| Compound | Symmetry | System | Method | Result |
|---|---|---|---|---|
| AlSF | No. 11 | - | HSE06+D3(BJ) | calculated E_gap 5.31 eV |
| Ca₃GeO₅ | No. 215 | biaxial ε_∥ = -0.5%, (001) plane | HSE06 | calculated smallest valence-to-conduction band gap at the same k-point 4.163 eV; elastic strain energy 0.252 meV/atom; average in-plane stress (tensile positive) -0.457 GPa |